Computed values

Calculations on Pm-3m PrCd(111) on R3m MoS2(0001) with r2SCAN+rVV10 (remark: this method failed a lab check: work of separation) yield an ideal work of separation of 1.19 J m-2. With r2SCAN+rVV10 with HSE06 band edges, we obtain for I4/mmm Ba2SnO4(001) on Fm-3m CsF(100) a VBM of Ba2SnO4 relative to CsF of 2.77 eV and a CBM of Ba2SnO4 relative to CsF of -0.158 eV. With r2SCAN+rVV10 with HSE06 band edges, we obtain for a NaMgAs(001) (P4/nmm)/InGaSb2(001) (P-4m2) [zincblende (100)] junction a VBM of NaMgAs relative to InGaSb2 of -1.09 eV and a CBM of NaMgAs relative to InGaSb2 of 0.556 eV. Calculations on the SrNb4O6(001) (P4/mmm)/SiSe2(010) (Ibam) interface with r2SCAN+rVV10 yield a shortest interatomic distance across the interface of 2.81 Å and an interface dipole potential of -0.754 eV.